SnGeBi2Sb2Te8 in No. 3 by PET-OMat-S (machine-learned potential) (remark: doubtful: the cell and its end members may not have kept one structure) -> E_mix (ref. GeBiSbTe4 and SnBiSbTe4, both P2) 2.394 meV per atom